r²SCAN run on tetragonal TiTaMo2 (space group #123), Sc_Ta defect, on 1 of 8 sublattice sites finished: energy of substitution = 1.46 eV
HSE06 run on W3Mo (space group Fm-3m), Ta substituting for W (next to 8 W), 1 in 24 (remark: doubtful) finished: energy of substitution = -0.47 eV
r2SCAN+D3(BJ) run on wurtzite AlN (space group #186), Sb_Al defect, on 1 of 36 sublattice sites finished: energy of substitution = 7.29 eV
PET-OMat-S (machine-learned potential) run on LaZrTe3 (space group C2/m), Ti substituting for Zr, 1 in 6 finished: energy of substitution = 0.53 eV
PBEsol run on Zn4STe3 (space group Amm2), Se substituting for Te (site 1 of 2), 1 in 12 finished: energy of substitution = -0.53 eV
PET-OMAD-S (machine-learned potential) run on infinite-layer CaCuO2, Ag_Ca defect, on 1 of 8 sublattice sites finished: energy of substitution = 6.59 eV
PET-OMat-S (machine-learned potential) run on monoclinic MgInSiN3 (space group #9), Ge_Si defect, on 1 of 8 sublattice sites finished: energy of substitution = 2.41 eV
optB88-vdW run on Y3Pt2Au3 (space group P31m), Zr substituting for Y, 1 in 9 finished: energy of substitution = 0.81 eV
PBEsol run on trigonal Sc3NiGa2Al3 (space group #157), Cd_Ga defect, on 1 of 6 sublattice sites finished: energy of substitution = 1.27 eV
PBEsol run on anticotunnite Li2O, Cd_Li defect (3-fold site), on 1 of 32 sublattice sites finished: energy of substitution = 4.62 eV
optB88-vdW run on tetragonal Sc2PAs (space group #123), Sn_As defect, on 1 of 8 sublattice sites finished: energy of substitution = 2.82 eV
PBEsol run on cubic VMnRuZn (space group #216), Hg_Zn defect, on 1 of 8 sublattice sites (remark: doubtful) finished: energy of substitution = 1.48 eV
r2SCAN+rVV10 run on Sb4O5Cl2 (space group P21/c), F substituting for Cl, 1 in 8 (remark: doubtful: it includes the strain energy of another functional's geometry) finished: energy of substitution = -1.54 eV
rVV10 run on triclinic W2SnS4Se2 (space group #1), Cl_S defect (site 4 of 4), on 1 of 16 sublattice sites finished: energy of substitution = -0.40 eV
vdW-DF3-opt2 run on monoclinic CaSn2Br6 (space group #12), Ga_Sn defect, on 1 of 6 sublattice sites (remark: doubtful: it includes the strain energy of another functional's geometry) finished: energy of substitution = 0.89 eV
r²SCAN run on rhombohedral RbLaTl2Br6 (space group #146), Ba_Rb defect, on 1 of 4 sublattice sites finished: energy of substitution = 0.41 eV